{"formula": "K4Er3ScO8", "sg": "R-3m", "case": "O vacancy, site 18h at 0.16 0.84 0.56", "xc": "r2SCAN with HSE06 band edges", "remark": "further charges may be stable; 4f levels left out", "E(2+/+) - E_VBM [eV]": 2.70, "E_CBM - E(2+/+) [eV]": 2.80, "E(+/0) - E_VBM [eV]": 4.21, "E_CBM - E(+/0) [eV]": 1.29}
{"formula": "3C-gallium phosphide", "case": "Ga on the P site", "xc": "r2SCAN with HSE06 band edges", "E(2+/+) - E_VBM [eV]": 0.06, "E_CBM - E(2+/+) [eV]": 2.21, "E(+/0) - E_VBM [eV]": 0.46, "E_CBM - E(+/0) [eV]": 1.81, "E(0/-) - E_VBM [eV]": 0.86, "E_CBM - E(0/-) [eV]": 1.41}
{"formula": "TbPtSb", "sg": "F-43m, no. 216", "case": "H interstitial", "xc": "r2SCAN with HSE06 band edges", "remark": "4f levels left out", "E(+/-) - E_VBM [eV]": 0.25, "E_CBM - E(+/-) [eV]": 0.56}
{"formula": "polar orthorhombic hafnium oxide", "sg": "Pca2₁, no. 29", "case": "Al–Zr complex (Al(Hf)–Zr(Hf))", "xc": "HSE06 hybrid DFT", "remark": "the host may rearrange around Al_Hf–Zr_Hf(+2)", "E(2+/+) - E_VBM [eV]": 0.36, "E_CBM - E(2+/+) [eV]": 5.72}
{"formula": "Ca₄GeN₄", "sg": "P2₁/c, no. 14", "case": "Ge on the N site, site 4e at 0.4 0.52 0.61", "xc": "r2SCAN with HSE06 band edges", "remark": "further charges may be stable", "E(0/-) - E_VBM [eV]": 1.83, "E_CBM - E(0/-) [eV]": 0.62}
{"formula": "polar orthorhombic zirconia", "case": "B-for-O substitution, site 4a at 0.23 0.96 0.75", "xc": "r2SCAN with HSE06 band edges", "remark": "further charges may be stable", "E(3+/+) - E_VBM [eV]": 3.79, "E_CBM - E(3+/+) [eV]": 1.70, "E(+/3-) - E_VBM [eV]": 4.19, "E_CBM - E(+/3-) [eV]": 1.30}
{"formula": "wurtzite GaN", "sg": "P63mc", "case": "C on Ga's site next to Zn on Ga's site", "xc": "HSE06 hybrid DFT", "E(+/0) - E_VBM [eV]": 0.99, "E_CBM - E(+/0) [eV]": 2.21}
{"formula": "CaSi(BO3)2", "sg": "R-3", "case": "Be on B's site", "xc": "r2SCAN with HSE06 band edges", "remark": "further charges may be stable", "E(0/-) - E_VBM [eV]": 2.23, "E_CBM - E(0/-) [eV]": 5.63}
{"formula": "4H-SiC", "sg": "P63mc", "case": "Cr on C's site, site 2a at 0 0 0.19", "measured": "SiC (4H, P63mc): defect level below the conduction band 0.74 eV (for Cr, donor, deeper level), defect level below the conduction band 0.18 eV (for Cr, acceptor)", "xc": "HSE06 hybrid DFT", "remark": "further charges may be stable", "E(3+/2+) - E_VBM [eV]": 0.06, "E_CBM - E(3+/2+) [eV]": 3.08, "E(2+/+) - E_VBM [eV]": 0.58, "E_CBM - E(2+/+) [eV]": 2.56, "E_CBM - E(+/0) [eV]": 0.95, "E(0/-) - E_VBM [eV]": 2.91}
{"formula": "diamond (carbon)", "case": "Sn–C complex (Sn(C)–Cᵢ)", "xc": "r2SCAN meta-GGA", "remark": "Sn_C–C_i(+2) may not be converged; Sn_C–C_i(+1) may not be converged; at or just beyond a band edge in HSE06", "E(2+/+) - E_VBM [eV]": -0.44}
{"formula": "Na₃SiSe₄", "sg": "P2₁/c, no. 14", "case": "H interstitial", "xc": "DD-RSH-CAM", "E(+/-) - E_VBM [eV]": 1.66, "E_CBM - E(+/-) [eV]": 2.01}
{"formula": "Nb2Pd3Se8", "sg": "Pbam", "case": "interstitial H", "xc": "r2SCAN with HSE06 band edges", "E(+/0) - E_VBM [eV]": 0.88, "E_CBM - E(+/0) [eV]": 0.13}